r2SCAN run on aluminium nitride [P6₃mc], ordered alloy with Y on 1 of 2 Al sites, wurtzite, charge-neutral AlYN₂ supercell, space group P3m1, Y occupying entire (0001) planes, uniaxial tension along [0001], other stress components relaxed finished: volume change (at 15% tensile strain) = 6.9 %, volume change (at 17.5% tensile strain) = 8.8 %, volume change (at 20% tensile strain) = 11.1 %, volume change (at 22.5% tensile strain) = 13.8 %
r2SCAN run on cubic elemental silicon [Fd3̄m], [110] compression with full transverse and shear relaxation finished: volume change (at 0.8% compressive strain) = -0.5 %, volume change (at 2% compressive strain) = -1.2 %, volume change (at 4% compressive strain) = -2.5 %, volume change (at 6% compressive strain) = -3.8 %, volume change (at 8% compressive strain) = -5.1 %, volume change (at 10% compressive strain) = -6.4 %
r2SCAN run on hexagonal gallium(III) nitride [P6₃mc], wurtzite-type, compressed along [21̄1̄0] with transverse and shear stresses relaxed to zero (remark: past the peak, where the crystal may have given way; past the first instability in r2SCAN) finished: volume change (at 28% compressive strain) = -16.1 %
r2SCAN run on cubic iridium [Fm3̄m], under equibiaxial tensile strain in the (110) plane, relaxed along the normal (remark: past the first instability in r2SCAN) finished: volume change (at 8% biaxial strain) = 12.7 %, volume change (at 10% biaxial strain) = 16.1 %, volume change (at 12% biaxial strain) = 19.5 %, volume change (at 14% biaxial strain) = 22.7 %, volume change (at 16% biaxial strain) = 25.8 %, volume change (at 18% biaxial strain) = 28.7 %